- Al2MnNi (I4/mmm, No. 139): DFT-r2SCAN calculated density 5.46 g/cm3, decomposition energy ΔE_d (compound minus competing phases) 82 meV/atom, cohesive energy per atom 4.18 eV per atom, D(E_F) 0.56 per eV per atom
- AgCs2NbS4 (Fddd, No. 70): r2SCAN+rVV10 calculated density 3.89 g/cm3, decomposition energy ΔE_d (compound minus competing phases) -35 meV/atom, cohesive energy per atom 4.21 eV per atom
- MgRh8Sn2 (Immm, No. 71): DFT-r2SCAN calculated density 10.42 g/cm3, decomposition energy ΔE_d (compound minus competing phases) 167 meV/atom, cohesive energy per atom 4.89 eV per atom, D(E_F) 0.98 per eV per atom
- CrMnTi (Amm2, No. 38): DFT-r2SCAN calculated density 6.27 g/cm3, decomposition energy ΔE_d (compound minus competing phases) 72 meV/atom, cohesive energy per atom 3.81 eV per atom, D(E_F) 0.71 per eV per atom
- Al3Fe8 (R-3m, No. 166): DFT-r2SCAN calculated density 6.55 g/cm3, decomposition energy ΔE_d (compound minus competing phases) 25 meV/atom, cohesive energy per atom 4.55 eV per atom, D(E_F) 0.73 per eV per atom
- Ni3Rh13 (Amm2, No. 38): DFT-r2SCAN calculated density 11.74 g/cm3, decomposition energy ΔE_d (compound minus competing phases) 54 meV/atom, cohesive energy per atom 5.24 eV per atom, D(E_F) 1.31 per eV per atom
- Ba3BiO6 (P2_1/c, No. 14): r2SCAN+rVV10 calculated density 6.57 g/cm3, decomposition energy ΔE_d (compound minus competing phases) 76 meV/atom, cohesive energy per atom 4.83 eV per atom, D(E_F) 0.40 per eV per atom
- CuO2Rb (Cmcm, No. 63): DFT-r2SCAN calculated density 3.86 g/cm3, decomposition energy ΔE_d (compound minus competing phases) -75 meV/atom, cohesive energy per atom 3.70 eV per atom